r²SCAN gives an O atom (bonded to 1 In and 2 Ga; 3.19 Å from the defect) at an O vacancy holding one H (charge +1; as H on metal; the missing O was bonded to 3 In and 1 Zn; nearest metals Zn at 1.9 Å, In at 2.0 Å, In at 2.4 Å, In at 2.4 Å and Ga at 3.5 Å) in InGaZnO4 in the amorphous state (remark: such values missed their lab check; a learned potential made the glass) a ¹⁷O quadrupolar coupling constant C_Q of 5.55 MHz and a quadrupole asymmetry parameter η of 0.53.